binary-encounter-Bethe (BEB) theory on G0W0 levels//ωB97X-D3(BJ) run on gaseous SnHI3, name: hydridotriiodotin (remark: not checked against measurements) finished: position of the maximum in the electron ionisation cross-section = 52 eV
HSE06 at r2SCAN's lattice run on wurtzite GaN (P63mc), Ca on Ga's site next to interstitial Be, charge +1, C1 but nearly Cs symmetry, local vibrational mode: the 3rd highest of 9 found about its light atoms, mostly of atoms other than the defect's Be (remark: further local modes may be missing; may lie within the host's longitudinal optical band) finished: ν_harm = 761 cm^-1
HSE06 run on Ga_Si substitutional defect near the Si3N4/Al0.25Ga0.75N interface, polar-face model, 2.8 Å into the amorphous Si3N4 from interface 2, the N face, (000-1), of Al0.25Ga0.75N against Si3N4, at a site bonded to 4 N, Fermi level at the VBM of Al0.25Ga0.75N, against α-Ga and Si (remark: one site in one model; a hybrid's energy for a metal is a doubtful reference; not checked against measurements) finished: defect formation energy in charge state -2 = 7.40 eV
harmonic transition-state theory on RPBE//rev-vdW-DF2 run on reaction Ti(CH3)Cp2* → TiCp2* + CH3* on Si-terminated TiSi(210) (axes b < c < a) (remark: the surface itself rearranges; only an estimate, as no saddle converged) finished: log10 of the forward rate constant in s⁻¹ at 200 °C = 0.5, log10 of the forward rate constant in s⁻¹ at 300 °C = 2.7, log10 of the forward rate constant in s⁻¹ at 400 °C = 4.2, lg(k_rev/s⁻¹) at 300 °C, site-normalised, unit coverages = 6.0
r2SCAN on HSE06 geometries run on bixbyite In2O3 (Ia-3), Ti on In's site next to interstitial O, charge +2, spin 1/2, on the In site with 6 O at a mean 2.19 Å, about C1 symmetry, nucleus: O with 1 O at 1.31 Å, 1 Ti at 2.09 Å and 1 In at 2.29 Å, 1.31 Å from the atom with the most spin (remark: in a test radical the isotropic part was over 25% off the all-electron value) finished: isotropic hyperfine parameter a for ¹⁷O = -51.6 MHz, anisotropic ¹⁷O hyperfine coupling constant b (A∥ = a + 2b) = -68.9 MHz
B2GP-PLYP-D3(BJ)//ωB97X-D3(BJ) run on gas-phase dissociative electron attachment e⁻ + Hf(OMe)4(SMe2) → Hf(OMe)3(SMe2) + OCH3⁻ (remark: not checked against measurements) finished: thermochemical onset at 0 K = 3.69 eV
r2SCAN on HSE06 geometries run on rutile SnO2 (P42/mnm), In on Sn's site next to N on O's site, charge +3, spin 1/2, about C1 symmetry, nucleus: Sn with 6 O at 2.02 to 2.24 Å, 3.1 Å from the atom with the most spin finished: Voronoi atomic spin population ρ = 0.009 electrons
rev-vdW-DF2 run on reaction SiClOCH(CH3)2* → CH3CH(CH3)O* + SiCl* on Si/Ti-terminated C54-TiSi2(131) (axes a < b < c) finished: oxygen-silicon distance in the activated complex (bond being broken) = 2.37 Å, modulus of the imaginary harmonic frequency of the transition structure on a rigid slab = 171 cm^-1, q_Bader(ads) at the TS = -0.86 e, change in forward activation energy on including zero-point energy = -0.02 eV
rev-vdW-DF2 run on amorphous InGaZnO4 slab bearing 6.9 OH per square nanometer of surface, band of the bend of OH bonded to Ga and In (the higher in wavenumber of 2 such; one mode per cell) at the reacting site before the step O-H* + HfCl4 → O-HfCl3* + HCl, 1.2 nm² per periodic cell (remark: not checked against measurements; one small patch, and a learned potential made the glass) finished: per-cell infrared absorption intensity for light polarized normal to the surface = 4.7 km/mol
BEEF-vdW on rescaled rev-vdW-DF2 geometries run on H_Si in MoSi2(112) (tetragonal phase, Si termination, depth 2.5 Å), H at the side of the vacancy, vacancy formation included (remark: the same calculation in rev-vdW-DF2 missed its lab check on pure metals; metastable, as a structure with a displaced host atom lies lower) finished: E_f(H_Si) with μ_H = ½ E(H2, g) and μ_Si from bulk Si = 1.95 eV, segregation energy E_seg with respect to the same type of site at a depth of 4.4 Å (negative if this site is favoured) = -0.68 eV
binary-encounter-Bethe (BEB) theory on G0W0 levels//ωB97X-D3(BJ) run on gaseous c-C5HF7, name: 1,3,3,4,4,5,5-heptafluorocyclopentene (remark: not checked against measurements) finished: k_ion (Maxwellian electrons, k_BT = 2 eV) = 5.9e-17 m³/s, k_ion (Maxwellian electrons, k_BT = 3 eV) = 8e-16 m³/s, k_ion (Maxwellian electrons, k_BT = 5 eV) = 8.4e-15 m³/s, k_ion (Maxwellian electrons, k_BT = 10 eV) = 6.5e-14 m³/s
PBEsol ΔSCF on HSE06 geometries run on (001)Si/Si4O5N2 structure, Si atom (bonded to 2 O at 1.58 to 1.64 Å and 2 N at 1.74 to 1.77 Å; bonded to the added O; 2.0 Å into the amorphous Si4O5N2 from the interface) at a Si dangling bond (backed by two N and one O) with added O (charge -1; 2.7 Å into the amorphous Si4O5N2 from the interface) in a stack (remark: atoms' shifts narrowly missed their lab check; one small model of the interface; the frozen core made Si's shifts 12% too large in test molecules; includes this model's interface dipole) finished: Si 2p XPS chemical shift from the mean binding energy inside the defect-free silicon = 2.07 eV, initial-state Si 2p CLS vs. the mean line of the defect-free Si interior = 0.43 eV, final-state relaxation part of the Si 2p chemical shift vs. the average line inside defect-free silicon = 1.64 eV
HSE06 run on orthorhombic Si2CN4 (Aea2), Zr incorporated on the C sublattice (remark: this charge state isn't settled) finished: nearest-neighbour distance d_NN of Zr (neighbour: N), charge +2 = 1.82 Å, off-center distance of the Zr dopant, charge state +2 = 1.91 Å, nearest-neighbour distance d_NN of Zr (neighbour: N), charge +1 = 1.89 Å, off-center distance of the Zr dopant, charge state +1 = 1.59 Å, nearest-neighbour distance d_NN of Zr (neighbour: N), charge 0 = 1.86 Å, off-center distance of the Zr dopant, charge state 0 = 1.48 Å
r2SCAN run on amorphous Ga-Zn-O with Ga:Zn = 2:1, Ga atom (bonded to 4 O at 1.85 to 1.90 Å), quenched, defect-free, sample ID 8 (remark: such values missed their lab check; a learned potential made the glass) finished: ⁷¹Ga quadrupole coupling constant (C_Q) = -15.7 MHz, asymmetry parameter of the nuclear quadrupole interaction = 0.63
HSE06 ΔSCF on r2SCAN geometries run on amorphous In-Zn-O with In:Zn = 1:3, O atom (of a hydroxyl; neighbours Zn at 2.01 Å (which has 4 O), In at 2.10 Å (5 O), In at 2.54 Å (6 O); H at 0.997 Å; 1.0 Å from the defect) at interstitial H (charge +1; as a hydroxyl; nearest metals Zn at 2.3 Å, Zn at 2.5 Å, In at 2.8 Å, In at 2.8 Å and In at 3.0 Å) (remark: a learned potential made the glass; includes a lasting rearrangement of the glass; without the cell's charged background, about 0.2 eV higher per unit of positive charge) finished: O 1s core-level binding energy shift relative to the O average in the defect-free film = 1.01 eV
PBEsol on r2SCAN geometries run on cubic RuSi (Pm-3m), W diffusion via vacancies, substitutional on the Si site, paired with V_Si (remark: not checked against measurements; may not be converged with the cell's size) finished: solute–vacancy binding enthalpy at 0 K (positive when the pair is bound) = 0.50 eV
PBEsol on r2SCAN geometries run on hexagonal NbB2 (P6/mmm), Al diffusion via vacancies, substitutional on the Nb site, paired with V_Nb (remark: not checked against measurements) finished: solute–vacancy binding enthalpy at 0 K (positive when the pair is bound) = 0.05 eV
harmonic transition-state theory on RPBE//rev-vdW-DF2 run on reaction Rh(EtCp)(cod)* → Rh(cyclo[C(CHCH3)CHCHCHCH])(cod)* + H* on Rh(100), cod: 1,5-cyclooctadiene (remark: an adsorbate's ring lies on the surface, and has nearly left its metal) finished: lg(k_rev/s⁻¹) at 300 °C, site-normalised, unit coverages = 5.6
RPBE run on Fe cluster with 3 atoms on Ta(110), lowest-energy structure found, unreacted with the surface (remark: the same calculation in r2SCAN+rVV10 missed its lab check) finished: cluster binding energy per atom vs. separated adatoms on the surface (positive = bound) = 0.09 eV, energy cost of splitting off one atom as an isolated adatom = 0.19 eV, excess energy per atom relative to the bulk metal = 0.20 eV, cluster binding energy per atom with respect to atoms in vacuum (> 0 if bound) = 4.07 eV
HSE06 run on a Si vacancy near the interface of SiO2 on relaxed Si0.25Ge0.75(001), 1.0 Å into the Si0.25Ge0.75 from interface 1, at a site bonded to 1 Ge + 1 O + 2 Si (remark: one site in one model; the defect moves or rebonds away from this site; its rebonding leaves an atom further out short of a bond; this method missed its lab check) finished: isotropic Ge-73 hyperfine coupling constant of the atom with the largest spin density, charge state -3 = -378.3 MHz
RPBE//rev-vdW-DF2 run on reaction SiH3Cl* → SiH3* + Cl* on Si-terminated tetragonal WSi2(112) precovered with 4.8 CH3 per nm², slab cell with a surface area of 1.24 nm² (remark: the barrier may be too high, as the path starts above the reactants' lowest state; the surface itself rearranges; the layer rearranges into a higher form than its reference, and a lower one may exist; DFT didn't follow the whole path; it binds differently on the clean surface) finished: transition-state energy relative to that on the clean surface, both referenced to the gas phase = 1.94 eV
rev-vdW-DF2 run on W_Mo–H_ad complex in free-standing monolayer 2H-MoTe2 (remark: the same atoms are lower as another defect; a lower bound, as the guest's own compounds aren't counted; not checked against measurements) finished: formation energy of the neutral defect in the Mo-rich limit, with W and H chemical potentials taken from bcc W and gaseous H2 = 2.17 eV, formation energy of the neutral defect in the Te-rich limit, with W and H chemical potentials taken from bcc W and gaseous H2 = 1.64 eV
optB86b-vdW run on parallel bilayer of GaSe-type AlSe on SnS2 midway between AbC AbbA and AbC BccB stacking, atomic planes listed from the bottom, A/B/C for anions, layers strained to share one in-plane unit cell (remark: not checked against measurements) finished: electrostatic potential jump from the vacuum below to the vacuum above = 122.4 mV
DD-r2SCAN run on C (Fd-3m), Pt on C's site, net spin 0 μB at charge +2 and 1 μB at charge +1 finished: mass-weighted atomic displacement between the relaxed +2 and +1 charge states = 1.59 amu^½ Å, ΔR_max between charge states +2 and +1 = 0.11 Å